At the PBE0-D3(BJ)//ωB97X-D3(BJ) level, gaseous MnCp(CO)(NCMe) (name: (acetonitrile)(carbonyl)(cyclopentadienyl)manganese) (remark: a ground state's spin is unsure) shows an electronic energy of the quintet relative to the triplet of 0.29 eV.